Compound & Space group & Case & Theory & Result \\
\hline
AlCrMgO4 spinel & Imma, orthorhombic & double counting: following, kelvin: 600 & PBEsol+DMFT at 600 K & magnetic ions' share of the states at the poorer edge of the gap by DMFT, taken as 0 if there is no gap or a wide band sets it 82 %; mean lasting moment of the Cr atoms by DMFT 2.9 μB \\
Cr3FIrO7 & Amm2, orthorhombic & double counting: following, kelvin: 600 & PBEsol+DMFT at 600 K & magnetic ions' share of the states at the poorer edge of the gap by DMFT, taken as 0 if there is no gap or a wide band sets it 0.0 %; mean lasting moment of the Cr atoms by DMFT 2.7 μB \\
FeGeNb & P-62m, hexagonal & double counting: fixed, kelvin: 600 & PBEsol+DMFT at 600 K with a fixed double counting & magnetic ions' share of the states at the poorer edge of the gap by DMFT, taken as 0 if there is no gap or a wide band sets it 0.0 % \\
Cu3LiO4 & Cmmm, orthorhombic & double counting: following, kelvin: 600 & PBEsol+DMFT at 600 K & magnetic ions' share of the states at the poorer edge of the gap by DMFT, taken as 0 if there is no gap or a wide band sets it 0.0 % \\
O3-FeLiO2 & - & double counting: following, kelvin: 600 & PBEsol+DMFT at 600 K & magnetic ions' share of the states at the poorer edge of the gap by DMFT, taken as 0 if there is no gap or a wide band sets it 42 % \\
Fe5Be2P & I4/mcm & double counting: fixed, kelvin: 1200 & PBEsol+DMFT at 1200 K with a fixed double counting & magnetic ions' share of the states at the poorer edge of the gap by DMFT, taken as 0 if there is no gap or a wide band sets it 0.0 % \\
Fe2Co & I4/mmm & double counting: fixed, kelvin: 1200 & PBEsol+DMFT at 1200 K with a fixed double counting & magnetic ions' share of the states at the poorer edge of the gap by DMFT, taken as 0 if there is no gap or a wide band sets it 0.0 % \\
perovskite CrLuO3 & - & double counting: following, kelvin: 600 & PBEsol+DMFT at 600 K & magnetic ions' share of the states at the poorer edge of the gap by DMFT, taken as 0 if there is no gap or a wide band sets it 74 % \\
ilmenite-type GeMnO3 & R-3, rhombohedral & double counting: following, kelvin: 600 & PBEsol+DMFT at 600 K & magnetic ions' share of the states at the poorer edge of the gap by DMFT, taken as 0 if there is no gap or a wide band sets it 0.0 %; mean lasting moment of the Mn atoms by DMFT 4.9 μB \\
rhombohedral Al8Mn5 & - & double counting: fixed, kelvin: 600 & PBEsol+DMFT at 600 K with a fixed double counting & magnetic ions' share of the states at the poorer edge of the gap by DMFT, taken as 0 if there is no gap or a wide band sets it 0.0 %; mean lasting moment of the Mn atoms by DMFT 1.9 μB \\
spinel MnO4Rh2 & - & - & PBEsol+DMFT at 600 K & magnetic ions' share of the states at the poorer edge of the gap by DMFT, taken as 0 if there is no gap or a wide band sets it 2 %; mean lasting moment of the Mn atoms by DMFT 4.8 μB \\
Co3MnSc2 & R-3m, rhombohedral & double counting: fixed, kelvin: 600 & PBEsol+DMFT at 600 K with a fixed double counting & magnetic ions' share of the states at the poorer edge of the gap by DMFT, taken as 0 if there is no gap or a wide band sets it 0.0 % \\
cubic quadruple perovskite BiMn7O12 & - & - & PBEsol+DMFT at 600 K & magnetic ions' share of the states at the poorer edge of the gap by DMFT, taken as 0 if there is no gap or a wide band sets it 0.0 %; mean lasting moment of the Mn atoms by DMFT 3.9 μB \\
Li2FeN2 & Ibam & double counting: following, kelvin: 600 & PBEsol+DMFT at 600 K & magnetic ions' share of the states at the poorer edge of the gap by DMFT, taken as 0 if there is no gap or a wide band sets it 0.0 %; mean lasting moment of the Fe atoms by DMFT 1.2 μB \\
F10Mn3Pd2 & P42/mnm, tetragonal & double counting: following, kelvin: 600 & PBEsol+DMFT at 600 K & magnetic ions' share of the states at the poorer edge of the gap by DMFT, taken as 0 if there is no gap or a wide band sets it 86 % \\
Co7Ge & Im-3m, cubic & double counting: fixed, kelvin: 1200 & PBEsol+DMFT at 1200 K with a fixed double counting & magnetic ions' share of the states at the poorer edge of the gap by DMFT, taken as 0 if there is no gap or a wide band sets it 0.0 % \\